transition-state theory on optB88-vdW//r2SCAN+rVV10 gives the reaction Mo(CO)6 → Mo(CO)5* + CO on amorphous HfO2 with 6.7 F per nm² (1.19 nm² cell, gas at 10 Pa) (remark: r2SCAN+rVV10 missed its lab check on sticking probabilities; includes a rearrangement of the surface; one patch of a glass that a learned potential made; the slab has a lower form) a log10 of the net rate per site in s⁻¹ at 150 °C, ignoring competing reactions of -6.5, a log10 of the net rate per site in s⁻¹ at 250 °C, ignoring competing reactions of -5.4, a log10 of the net rate per site in s⁻¹ at 350 °C, ignoring competing reactions of -4.6 and a log10 of the net rate per site in s⁻¹ at 450 °C, ignoring competing reactions of -4.0. transition-state theory on optB88-vdW//r2SCAN+rVV10 gives the reaction C4H10N* + H2 → BuNH2 + H* at a full inhibitor layer of butylamine (bound by BuNH2 → C4H10N* + ½ H2; 2.5 per nm²) on pristine Ru(0001) (in-plane cell area 1.57 nm², pressure of the gas 10 Pa) (remark: r2SCAN+rVV10 missed its lab check on layers' densities and losses; a lower path may exist; the loss may only thin the layer) a log10 of the net rate per site in s⁻¹ at 150 °C, ignoring competing reactions of -0.5, a log10 of the net rate per site in s⁻¹ at 250 °C, ignoring competing reactions of 0.3, a log10 of the net rate per site in s⁻¹ at 350 °C, ignoring competing reactions of 0.9 and a log10 of the net rate per site in s⁻¹ at 450 °C, ignoring competing reactions of 1.3.